Computed values

1. BiAlTaO6 [P312, #149]: r²SCAN formation energy -2.43 eV/atom